Calculated properties

r2SCAN+rVV10 run on I4/m Ta4N5(100) on R-3m RbSmSe2(11-20) (remark: this method failed a lab check: work of separation) finished: interfacial work of separation = 1.09 J/m2
r2SCAN+rVV10 run on VN(100)/In(101) finished: interfacial work of separation = 0.874 J/m2, d_min (film–substrate) = 2.92 angstrom, contact potential difference Φ(VN) − Φ(In) = -0.249 eV
r2SCAN+rVV10 run on P63/mmc Sm(0001) on P6/mmm ThIr5(0001) finished: interfacial work of separation = 5.15 J/m2, d_min (film–substrate) = 2.73 angstrom, contact potential difference Φ(Sm) − Φ(ThIr5) = -2.03 eV
r2SCAN+rVV10 run on Fd-3m La2Hf2O7(110) on F-43m ErNiSb(110) finished: interfacial work of separation = 0.943 J/m2, d_min (film–substrate) = 1.99 angstrom, interface dipole (ID) = -1.76 eV